Computed values

## a free-standing (-111) film of 6 cation layers cut from monoclinic (P21/c) ZrO2, bare, doped with 2 La for Zr and 1 O vacancy per 44 Å² cell, dopants in the second cation layer
PBEsol on r2SCAN+rVV10 geometries results
remark: the same calculation in r2SCAN+rVV10 missed its lab check; includes a move of the O vacancy to the surface
segregation energy relative to the film center (negative if favorable): -0.390 eV per La